Computed values

When Bi$_2$ScGaO$_6$ (P2$_1$/c) is calculated with r2SCAN meta-GGA, the shear elastic modulus is 74.3 GPa, the Young modulus is 196 GPa, the Poisson coefficient is 0.32, the D$_{calc}$ is 8.46 g/cm^3, the K is 176 GPa and the universal anisotropy index A^U is 0.18.